Computed values

According to r2SCAN+U, Cr₂Ga₄O₉ [P-3c1] (at 300 K) has a frequency at which the normalised accumulated lattice thermal conductivity for 100 nm crystallites reaches 50% of 104 1/cm and a frequency at which the normalised accumulated lattice thermal conductivity for 100 nm crystallites reaches 90% of 233 1/cm. According to r2SCAN+rVV10, Sc₂CaSe₄ [P2/m] (at 600 K) has a frequency at which the normalised accumulated lattice thermal conductivity for 100 nm crystallites reaches 50% of 79 1/cm and a frequency at which the normalised accumulated lattice thermal conductivity for 100 nm crystallites reaches 90% of 167 1/cm. At the r2SCAN+U level, NiMgSiO₄ olivine (at 600 K) shows a frequency at which the normalised accumulated lattice thermal conductivity for 100 nm crystallites reaches 50% of 115 1/cm and a frequency at which the normalised accumulated lattice thermal conductivity for 100 nm crystallites reaches 90% of 314 1/cm. At the r2SCAN+rVV10 level, A7 phosphorus (at 600 K) shows a frequency at which the normalised accumulated lattice thermal conductivity for 100 nm crystallites reaches 50% of 153 1/cm and a frequency at which the normalised accumulated lattice thermal conductivity for 100 nm crystallites reaches 90% of 300 1/cm. According to r2SCAN meta-GGA, CrMgYS₄ [Imma] (at 300 K) has a frequency at which the normalised accumulated lattice thermal conductivity for 100 nm crystallites reaches 50% of 69 1/cm and a frequency at which the normalised accumulated lattice thermal conductivity for 100 nm crystallites reaches 90% of 199 1/cm. At the r2SCAN meta-GGA level, La3CuGeS7 [P63] (at 300 K) shows a frequency at which the normalised accumulated lattice thermal conductivity for 100 nm crystallites reaches 50% of 44 1/cm and a frequency at which the normalised accumulated lattice thermal conductivity for 100 nm crystallites reaches 90% of 103 1/cm. According to r2SCAN meta-GGA, AlSbO₄ (aluminum antimonate) [I4₁md] (at 600 K) has a frequency at which the normalised accumulated lattice thermal conductivity for 100 nm crystallites reaches 50% of 130 1/cm and a frequency at which the normalised accumulated lattice thermal conductivity for 100 nm crystallites reaches 90% of 335 1/cm. At the r2SCAN meta-GGA level, GaMg₂CuS₄ [I-42m] (at 600 K) shows a frequency at which the normalised accumulated lattice thermal conductivity for 100 nm crystallites reaches 50% of 52 1/cm and a frequency at which the normalised accumulated lattice thermal conductivity for 100 nm crystallites reaches 90% of 147 1/cm.